Computed values

Compound	Symmetry	Case	Functional	Mobility of electrons from a full-matrix-element calculation [cm²/(V s)]
Ba4As2Te	I-42d, tetragonal	carriers: electrons	full matrix elements in PBEsol, on HSE06's bands	40